Computed values

* freestanding HfO$_2$ membrane with (101) faces and 6 cation layers, derived from the tetragonal P42/nmc polymorph, bare slab, Y-doped in the central layers, 2 Hf replaced and 1 O removed per 45 Å² cell, indexed to a 3.6 × 3.6 × 5.2 Å cell: PBEsol on r2SCAN+rVV10 geometries (remark: not checked against measurements; the doped film is only metastable) E$_{sol}$ (from bixbyite Y$_2$O$_3$, releasing m-HfO$_2$) -0.202 eV per Y, abs. change in face-to-face E$_{vac}$ offset (doped vs. undoped) 0.37 eV
* bare AlN (10-10) substrate, Si atom (in C2H7Si; bonded to H and 2 C, and to N of the surface) of reacted SiHMe3 (split into C2H7Si (on Al and N) and CH3 (on Al)), adsorbed at an areal density of 1.08/nm²: r2SCAN ΔSCF on r2SCAN+rVV10 geometries (remark: its lab check passed, but had no case like this; other products may be lower) Si 2p3/2 binding energy (referenced to the vacuum level of the adsorbate-free surface, calibrated to one measured line) 106.13 eV
* substitutional S on Si sites at the (110) twin boundary of MnP-type NiSi, areal solute density 1/0.68 nm⁻²: RPBE (remark: not checked against measurements; the fracture surfaces are metastable) ΔW$_{sep}$ per solute atom (Rice-Wang), solute at the most stable site of either fracture surface, negative for embrittlement -2.29 eV
* gas-phase reaction Mo(CO)5 + SiH3OH → MoH(OSiH3)(CO)5, second reactant: a molecular model of a lone silanol, in its smallest model; surface modeled: silica: r2SCAN-D4//ωB97X-D3(BJ) (remark: not checked against measurements) ΔH$_{rxn}$ at 298 K 3.9 kJ/mol
* W(110) (clean surface), surface W atom (bonded to H and 10 W; level with the adsorbate-free surface's top heavy atom; one of 2 alike) beside reacted PhSH (split into C6H5S (on W) and H (on W)), adsorbed at an areal density of 0.88/nm²: RPBE ΔSCF on r2SCAN+rVV10 geometries (remark: its lab check passed, but had no case like this; other products may be lower) W 4f7/2 core-level binding energy relative to E$_F$ (calibrated against one experimental peak) 31.17 eV, E$_B$(W 4f7/2) − E$_B$(substrate W 4f7/2) -0.22 eV
* unsupported (111) nanosheet comprising 8 cationic layers of orthorhombic Pca21-ZrO$_2$, polar c axis, 46 Å² surface cell with 4 H$_2$O adsorbed per face and 1 H⁺ moved from the P+ face to the P− face: one-shot HSE06 on r2SCAN+rVV10 orbitals and geometries (remark: not checked against measurements; some molecules are loosely bound and turn easily; sensitive to the arrangement of H; the k-mesh can miss a band edge) bulk-referenced electron affinity (positive polarization face) 1.44 eV, electron affinity from the bulk CBM at the negative polar surface 0.48 eV
* aqueous Ge(SiH$_3$)(OH)$_2$-SiH$_3$ + HF$_2$⁻ reaction (Ge–Si cleavage, SiGe cluster model), 1 further explicit water, etchant at 1 mol/L, associative path: r2SCAN-D4/SMD//B3LYP-D4 (remark: this method missed its lab check; with so few waters the separated reactants lie too high, so the etchant seems too reactive) G$_{rel}$ of the reactant complex (RC) at 25 °C, with the infinitely separated reactants set to zero 6.2 kJ/mol, G(TS1) − G(separated reactants) for Ge–F formation at 25 °C 45.5 kJ/mol, free energy of intermediate 1 (adduct) at 25 °C with respect to the separated reactants 29.4 kJ/mol, Gibbs energy of the 2nd intermediate with respect to the infinitely separated reactants at 25 °C (bond ruptured, new group attached to the centre) 111.5 kJ/mol, ΔG(separated reactants → TS3) at 25 °C with 3 H transfers in TS3 109.8 kJ/mol, free energy of the product complex with respect to the isolated reactants at 25 °C -32.3 kJ/mol
* IrAl (space group Pm-3m), Cl trapped at a vacancy of Ir, Cl next to 8 Al and 1 Ir: r2SCAN (remark: the real crystal is probably full of vacancies, unlike this ideal one) energy quantum of the softest of the three localised chlorine vibrations with the host held fixed 22 meV, ħω_2 of Cl in the frozen host (ω$_1$ ≤ ω$_2$ ≤ ω$_3$) 22 meV, highest of the three localised-mode energies of chlorine (frozen host) 28 meV
* elementary step CH$_3$C(C)CCCH$_3$* → 2CH$_3$CC* on the Ru(10-11) surface: r2SCAN+rVV10//rev-vdW-DF2 (remark: the same calculation in rev-vdW-DF2 missed its lab check) reaction barrier measured from the adsorbed reactant 0.81 eV
* reaction Ni(CH3N(CH3)CH2C(CH3)O)(dmap)* → Ni(dmap)* + CH3N(CH3)CH2C(CH3)O* on Ni(111), dmap: 1-dimethylamino-2-propoxide: rev-vdW-DF2 (remark: this method missed its lab check; no saddle was found on the path) ΔE$_{max}$ of the proposed path vs. adsorbed reactant 0.39 eV
* the gas-phase ion-pair formation e⁻ + AlMe2(dmae) → AlMe2⁻ + dmae⁺ (rearranged) + e⁻, dmae: 2-dimethylaminoethoxo: ωB97M-V//ωB97X-D3(BJ) (remark: not checked against measurements) reaction threshold energy from thermochemistry at 0 K 9.87 eV
* hydrogen-terminated Ge(001) 2×1 surface, loss peak (mostly the symmetric Ge-H stretch of GeH2 bonded to two Ge) in the infrared difference spectrum (after less before, reacting groups only, field normal to the surface, 20 cm-1 line width) of the step H* + H* → H2(g) (with both atoms from the first of two neighbouring top atoms that aren't dimerised (GeH-H and GeH-H); each site atom also has an outer H), computational cell 2.6 nm² in area: r2SCAN+rVV10 (remark: the product may have lower forms) harmonic wavenumber 2074 cm^-1
* an adlayer of RhCp on Si-terminated MnP-type RhSi(011) (axes b < a < c), 1.58 nm² cell: r2SCAN+rVV10//rev-vdW-DF2 (remark: not checked against measurements) mean reaction energy per adsorbate for forming the adlayer from Rh(s), CH$_4$(g) and H$_2$(g), at 0.6 nm⁻² 4.95 eV, mean reaction energy per adsorbate for forming the adlayer from Rh(s), CH$_4$(g) and H$_2$(g), at 1.3 nm⁻² 4.96 eV, mean reaction energy per adsorbate for forming the adlayer from Rh(s), CH$_4$(g) and H$_2$(g), at 1.9 nm⁻² 4.95 eV, mean reaction energy per adsorbate for forming the adlayer from Rh(s), CH$_4$(g) and H$_2$(g), at 2.5 nm⁻² 4.93 eV, mean reaction energy per adsorbate for forming the adlayer from Rh(s), CH$_4$(g) and H$_2$(g), at 3.2 nm⁻² 5.19 eV, mean reaction energy per adsorbate for forming the adlayer from Rh(s), CH$_4$(g) and H$_2$(g), at 3.8 nm⁻² 5.48 eV
* beta-Si3N4 (space group P63/m), interstitial Si, net spin 1 μB at charge -1 and 0 μB at charge -2: HISS (remark: this method missed its lab check) (−/2−) CTL above the VBM 5.36 eV, (−/2−) CTL below the CBM 1.26 eV
* Ge:Al (Fd-3m, [Al] = 6.8×10²⁰ cm⁻³, 1.56% of Ge sites), neutral dopants in a periodic supercell, undoped r2SCAN lattice parameters, without SOC, CBM taken at L: HSE06 on r2SCAN geometries (remark: not checked against measurements) valence band maximum relative to the Fermi level in the undoped crystal with the same hole density and a uniform neutralising background 0.326 eV
* wurtzite AlN alloyed with Y at 41.7% of the cation sites, fully relaxed, single Al$_{28}$Y$_{20}$N$_{48}$ SQS: PBEsol (remark: the same calculation in HSE06 missed its lab check) calculated E$_{gap}$ (counting any defect levels) 2.43 eV